With HSE06 hybrid DFT, we obtain for Cr on the Al site in wurtzite aluminum nitride (charge -1, spin 2, about C3v symmetry, nucleus: N with 3 Al at 1.83 to 1.85 Å and 1 Cr at 2.07 Å, 2.07 Å from the atom with the most spin, mean of 3 alike) a smallest-magnitude principal value of the ¹⁴N hyperfine tensor of -0.08 MHz, a ¹⁴N principal hyperfine coupling constant (middle by magnitude) of -0.16 MHz, a largest-magnitude principal component of the nitrogen-14 hyperfine interaction of -1.22 MHz and a part of the ¹⁴N hyperfine constant a_iso due to core-electron spin polarization of -0.17 MHz. Calculations on a vacant Ga site adjacent to Mn on the Ga site in wurtzite gallium nitride (P6_3mc, no. 186) (charge -3, spin 2, about Cs symmetry, nucleus: N with 1 Mn at 1.83 Å and 2 Ga at 1.87 Å, 1.83 Å from the atom with the most spin) with HSE06 hybrid DFT (remark: may be spin-contaminated) yield a smallest-magnitude principal value of the ¹⁴N hyperfine tensor of 2.91 MHz, a ¹⁴N principal hyperfine coupling constant (middle by magnitude) of 4.50 MHz, a largest-magnitude principal component of the nitrogen-14 hyperfine interaction of -10.1 MHz and a part of the ¹⁴N hyperfine constant a_iso due to core-electron spin polarization of 3.75 MHz. Calculations on Co on the B site in cubic boron nitride (F-43m, no. 216) (charge 0, spin 1, about Cs symmetry, nucleus: N with 3 B at 1.51 to 1.55 Å and 1 Co at 1.77 Å, 1.77 Å from the atom with the most spin) with HSE06 hybrid DFT yield a smallest-magnitude principal value of the ¹⁴N hyperfine tensor of 1.04 MHz, a ¹⁴N principal hyperfine coupling constant (middle by magnitude) of -2.14 MHz, a largest-magnitude principal component of the nitrogen-14 hyperfine interaction of 3.27 MHz and a part of the ¹⁴N hyperfine constant a_iso due to core-electron spin polarization of -0.13 MHz.